[r2SCAN] ordered Ga0.75Al0.25N (space group P-43m): mean longitudinal optical phonon energy = 95 meV
[r2SCAN+rVV10 and r2SCAN] AgAlSiTe4 (space group I-4): mean longitudinal optical phonon energy = 29 meV
[r2SCAN] lithium hexahydridoplatinate(IV) (Li2PtH6) (space group Fm-3m): mean longitudinal optical phonon energy = 45 meV
[r2SCAN] pyrite-type ruthenium disulfide (space group Pa-3): mean longitudinal optical phonon energy = 49 meV
[r2SCAN] Sr2IrNbO6 (space group C2/m): mean longitudinal optical phonon energy = 61 meV
[r2SCAN] Sr2MgS3 (space group Pnma): mean longitudinal optical phonon energy = 34 meV
[r2SCAN] Hf2Pd2GaSb (space group I-42d): mean longitudinal optical phonon energy = 25 meV
[r2SCAN] Bi3ScO6 (space group R-3): mean longitudinal optical phonon energy = 55 meV
[r2SCAN] gallium antimonate (GaSbO4) (space group Cmmm): mean longitudinal optical phonon energy = 74 meV
[r2SCAN] DySCl (space group P21/c): mean longitudinal optical phonon energy = 34 meV
[r2SCAN] Y2MoO6 (space group P42/mnm): mean longitudinal optical phonon energy = 76 meV
[r2SCAN] lapieite (CuNiSbS3): mean longitudinal optical phonon energy = 17 meV